First-principles data

formula & case & theory & remark & core-level C 1s binding-energy shift (relative to C bonded to 2 C in gaseous hexyne) [eV] \\
\hline
dried a-SiO$_2$ slab with a free OH coverage of 1.4 nm⁻² and strained Si exposed at the surface & C atom (in C6H10; bonded to 2 C, and to O of the surface) of reacted 3-hexyne (inserted into a surface Si-O bond), surface coverage 0.69 nm⁻² & PBEsol ΔSCF on r2SCAN+rVV10 geometries & not checked against measurements; one small patch, and a learned potential made the glass; the surface is metastable, as it has a lower form; other products may be lower & 2.01 \\